DFT results

Calculations on the reaction HI* + O* → OH* + I* on Si-terminated tetragonal WSi2(112) with optB88-vdW//rev-vdW-DF2 (remark: not checked against measurements; the surface itself rearranges) yield a ΔE of reaction with adsorbates at infinite separation of -1.70 eV.
With r²SCAN+rVV10, we obtain for the etch step *OH + *OH → *O + H2O(g) (H2O forming from OH and a neighbouring OH; once the site has reacted with 2 HBr) on clean MgO(100) surface (computational cell spanning 1.41 nm² in the surface plane) (remark: not checked against measurements; the initial surface may have a lower form) a rxn energy (to sep. products) of 1.99 eV and a reaction energy (to the adsorbed products, before desorption) of 0.77 eV.
With rev-vdW-DF2//r²SCAN+rVV10, we obtain for the ligand transfer F* + BCl3 → Cl* + BFCl2, which hands Cl to a top Al atom (originally bonded to 6 F; already with 2 Cl in place of as many F) on α-AlF3(01-12) at its sixfold site (1.92 nm² cell) (remark: not checked against measurements; the product has a lower form) a ΔE_rxn (separated reactants → separated products) of 1.95 eV and an energy of the desorbed gaseous product relative to its adsorbed state of 0.37 eV.
Calculations on cyclo[CCHCHCHCHCH](ads) + O(ads) → cyclo[CCCHCHCHCH](ads) + OH(ads) on Mo(321) with optB88-vdW//rev-vdW-DF2 (remark: not checked against measurements) yield a ΔE of reaction with adsorbates at infinite separation of 0.19 eV.
With RPBE//r²SCAN+rVV10, we obtain for the etch step HCl(g) → Cl (on 1 In) + H (on 1 O) (HCl splitting its H-Cl bond, starting over In and O) on hydroxylated bixbyite In2O3(111), with 3.4 bridging OH per nm² (computational cell spanning 1.78 nm² in the surface plane) (remark: not checked against measurements) an energy change on forming the product from the separated reactants of -1.14 eV.
Calculations on the reaction Ta(CH3O)* → Ta* + CH3O* on Si-terminated TaSi2(10-12) with r²SCAN+rVV10//rev-vdW-DF2 (remark: this method puts whole depositions too far uphill) yield a ΔE of reaction with adsorbates at infinite separation of 1.07 eV.
Calculations on CH3C(N)NC(CH2)CH2(ads) → CH2C(CH2)NC(CH2)N(ads) + H(ads) on Ni-terminated δ-Ni2Si(100) (axes b < a < c) with r²SCAN+rVV10//rev-vdW-DF2 (remark: not checked against measurements) yield a ΔE of reaction with adsorbates at infinite separation of 0.84 eV.
With RPBE//rev-vdW-DF2, we obtain for the reaction HCN* → CH* + N* on Ir(111) precovered with 5.8 CH per nm² (1.03 nm² cell) (remark: not checked against measurements) a ΔE of reaction with adsorbates at infinite separation of -0.42 eV.
With optB88-vdW//r²SCAN+rVV10, we obtain for the reaction Ru(tmm)(CO)3 → Ru(tmm)(CO)2* + CO (Ru(tmm)(CO)3 = tricarbonyl(trimethylenemethane)ruthenium) at a full inhibitor layer of trimethoxy(propyl)silane (bound by Si(nPr)(OMe)3 + H* → SiC5H13O2* + CH4O; 2.0 per nm²), less one molecule per cell, on amorphous TiO2 film surface with an areal OH density of 4.1/nm² (cell footprint 1.46 nm²) (remark: not checked against measurements; one patch of a glass that a learned potential made) a reaction energy to the adsorbed products, relative to the separated reactants of 0.61 eV and a ΔE_rxn (separated reactants → separated products) of 0.93 eV.
With optB88-vdW//r²SCAN+rVV10, we obtain for the reaction [C2H5O]* + MoCl5 → Cl* + [C2H5O]MoCl4 at a full inhibitor layer of ethanol (bound by EtOH → C2H5O* + ½ H2; 6.7 per nm²) on bare W(110) (1.48 nm² cell) (remark: not checked against measurements; other bonds change too; the separated products may be too high) a ΔE_rxn (separated reactants → separated products) of -0.45 eV.
With r²SCAN+rVV10//rev-vdW-DF2, we obtain for the surface reaction CH2NH(a) → CHNH(a) + H(a) on the Si termination of HfSi(210) (unit cell axes b < c < a) (remark: not checked against measurements) a ΔE of reaction with adsorbates at infinite separation of 0.24 eV.
Calculations on the dissociation of adsorbed Ir(CH2CHCH2)2 into adsorbed Ir(CH2CHCH2)(CH2CHCH) and H on the Al/Ir-terminated IrAl(110) surface with RPBE//rev-vdW-DF2 (remark: this method puts whole depositions too far uphill; a bond is so stretched that an adsorbate may be little more than its pieces) yield a ΔE of reaction with adsorbates at infinite separation of -0.93 eV.
Calculations on the reaction HfCl4 → HfCl3* + Cl* at a full inhibitor layer of trimethoxy(propyl)silane (bound by Si(nPr)(OMe)3 → SiC5H13O2* + CH3O*; 1.7 per nm²) on clean TiN(100) (cell footprint 1.78 nm²) with rev-vdW-DF2//r²SCAN+rVV10 (remark: not checked against measurements) yield a reaction energy to the adsorbed products, relative to the separated reactants of -2.22 eV.
Calculations on the reaction Mo(NtBu)2(NMe2)2 → Mo(NtBu)2(NMe2)* + NMe2* (Mo(NtBu)2(NMe2)2 = bis(tert-butylimido)bis(dimethylamido)molybdenum) on clean C54-TiSi2(001) surface (cell footprint 1.57 nm²) with r²SCAN+rVV10 (remark: not checked against measurements; other bonds change too; the slab has a lower form) yield a ΔE_rxn (separated reactants → adsorbed products, surface annealed) of -4.95 eV.
Calculations on the etch step (*N)2(*NH)Si(NH2) + H2O(g) → (*N)(*NH)Si(NH2)(OH) + *NH (H2O breaking the Si-N back bond (to *N)) on amorphous Si3N4 functionalized with NH2 (4.3/nm²) and NH (4.3/nm²) (surface Si with pre-reaction bonds to N of 1.71, 1.71, 1.81 and 1.85 Å, of which the 1.85 Å one breaks, lateral cell area 1.16 nm²) with r²SCAN+rVV10 (remark: not checked against measurements; its edge-sharing tetrahedra may be unusually reactive; one patch of a glass that a learned potential made; one site of one small amorphous model; the surface is metastable, as it has a lower form) yield an energy change on forming the product from the separated reactants of -2.01 eV.
Calculations on O loss from NiO(MeC(NMe)2)* on Ni(111) giving Ni(MeC(NMe)2)* + O* (Me-amd: N,N'-dimethylacetamidinate) with rev-vdW-DF2 (remark: this method puts whole depositions too far uphill) yield a ΔE of reaction with adsorbates at infinite separation of 0.26 eV.